First-principles data

Compound & Symmetry & Case & Theory & Remark & Result \\
\hline
GaN (gallium nitride) & - & defect pair of a hydrogen interstitial defect and substitutional fluorine on the nitrogen site, C1-symmetric defect with net charge +1 & RPBE at r2SCAN's lattice & - & mean distance from H to 2 Ga neighbours (for the defect's H, 72-site cell, one k-point) 1.666 Å; mean distance from F to 2 Ga neighbours (for the defect's F, 72-site cell, one k-point) 1.965 Å \\
Si3N4 (amorphous, surface F: 4.3 nm⁻², surface NH: 4.3 nm⁻²) & - & etch step (*N)2SiF2 + HF(g) + HF(g) → (*N)SiF3 + *NH + HF(g) (HF breaking the Si-N back bond, with a second HF as the proton's relay; once the site has reacted with 1 HF), at the silicon atom that originally has 1.58 and 1.58 Å Si-F bonds and 1.72 and 1.74 Å Si-N bonds, losing the 1.72 Å bond, 1.16 nm² per cell & r2SCAN+rVV10 & its edge-sharing tetrahedra may be unusually reactive; one patch of a glass that a learned potential made; one site of one small amorphous model; the surface is metastable, as it has a lower form & highest occupied level of the slab (after the step, with any gaseous product gone, relative to vacuum) -6.06 eV; lowest unoccupied level of the slab (after the step, with any gaseous product gone, relative to vacuum) -1.87 eV; change in the cell's outward dipole (after the step, with any gaseous product gone, from the surface before the step) 0.14 e Å \\
α-cristobalite SiO2(101) with 4.9 single silanols per nm² & - & reaction O-SiH2(NEt2)* + NH3 → O-SiH2(NH2)* + HNEt2 (co-reactant's ligand exchange; following O-H* + SiH2(NEt2)2 → O-SiH2(NEt2)* + HNEt2; the grafted Si is bonded to one O of the surface), 1.63 nm² cell & r2SCAN+rVV10 & - & zero-point correction to the adsorption energy before reaction 0.09 eV; zero-point correction to the reaction energy (from the separated reactants to the separated products) 0.07 eV \\
a-InGaZnO4 at a low density of 5.24 g/cm³ & - & O atom (bonded to 2 In, 1 Ga and 1 Zn at 1.89 to 2.50 Å), sample 8, generated by quenching, no defect introduced & HSE06 on r2SCAN geometries & such values missed their lab check; a learned potential made the glass & quadrupole coupling C_Q of ¹⁷O 2.77 MHz \\
the reaction NiCp(NO)* → Ni(NO)* + (Cp)* on Al/Ni-terminated NiAl(110) & - & - & rev-vdW-DF2 & - & Ni-C distance in the transition state (breaking bond) 2.85 Å; magnitude of the transition state's imaginary frequency (rigid slab) 75 cm-1; net Bader charge on the adsorbate in the transition state -2.33 e; zero-point correction to the forward barrier -0.10 eV \\
amorphous mixed oxide of indium, gallium and zinc in the atomic proportions 4:1:1 & - & O atom (neighbours In at 2.06 Å (which has 5 O), In at 2.10 Å (5 O), In at 2.13 Å (5 O); 2.61 Å from the defect) at an O vacancy (charge 0; the missing O was bonded to 2 In and 2 Ga; nearest metals Ga at 1.5 Å, Ga at 1.7 Å, In at 2.3 Å, In at 2.4 Å and Ga at 3.4 Å) & LAK on r2SCAN geometries & such values missed their lab check; a learned potential made the glass; the structure isn't a minimum in HSE06 & quadrupole coupling C_Q of ¹⁷O 4.15 MHz; field-gradient asymmetry η 0.26 \\
amorphous In-Ga-Zn oxide (In:Ga:Zn = 2:1:2) & - & O vacancy (charge +1; the missing O was bonded to 2 In, 1 Ga and 1 Zn; nearest metals Ga at 1.8 Å, Zn at 1.9 Å, In at 2.7 Å, In at 2.8 Å and Zn at 3.3 Å) & HSE06 & not checked against measurements; a learned potential made the glass & energy relative to the mean of the two neighbouring charge states (positive if this form is never stable) 0.65 eV \\
RuAl (ruthenium aluminide) & Pm-3m & (320)-oriented surface, unreconstructed, vicinal to (110), most stable step-edge termination (PBEsol, mid-range chemical potentials), lowest-coordinated atom 8-fold Al, excess of 0.5 Al atoms per period relative to bulk plus terraces & r2SCAN+rVV10 on rescaled PBEsol geometries & not checked against measurements & work function 4.6 eV \\
O3 adsorbed on bare monoclinic HfO2(001) & - & coverage 0.95 per nm², intact & RPBE-D3//r2SCAN+rVV10 & the surface is metastable, as it has a lower form; at best metastable, as a reacted form is lower in r2SCAN+rVV10; a bond of the surface opens & adsorption energy (negative if bound) -0.94 eV \\
Ir(111) surface with a 1/4 ML (2×2) oxygen overlayer in fcc hollow sites & - & Ge atom (in ClGe; bonded to Cl, and to 3 Ir of the surface) of reacted GeCl4 (split into ClGe (on Ir) and 3 × Cl (on Ir)), surface coverage 0.98 nm⁻² & PBEsol ΔSCF on r2SCAN+rVV10 geometries & not checked against measurements; a 3p hole stands in for the 3d one; other products may be lower & core-level Ge 3d5/2 binding-energy shift (relative to Ge bonded to 4 Cl in gaseous GeCl4, after adding the adsorbate-free surface's work function) -3.90 eV \\
thermal ALD of Mo on Mo(110) from MoO2Br2, then NH3 & - & doses: 10 Pa for 2 s then 100 Pa for 10 s, with 5 s purges & a mean-field microkinetic model on r2SCAN+rVV10//rev-vdW-DF2 (worse than guessing on published processes) & this model missed its lab check; saturation is unsure, as dense layers rebuild the surface; no growth of Mo, with solid MoN favoured; that may be false, as this functional puts deposition too far uphill & net Mo growth per cycle (200 °C) 0.00 atoms/nm²; net Mo growth per cycle (300 °C) 0.00 atoms/nm²; net Mo growth per cycle (400 °C) 0.00 atoms/nm² \\
Rh(111) slab, initially bare, with H surface coverage of 8.0 atoms per square nanometre & - & surface area of 0.75 nm² per cell & rev-vdW-DF2//r2SCAN+rVV10 & its electronic state is in doubt; r2SCAN+rVV10 missed its lab check on level shifts; r2SCAN+rVV10's magnetism here may be an artefact & work function 5.47 eV; change in work function from the unmodified surface 0.02 eV \\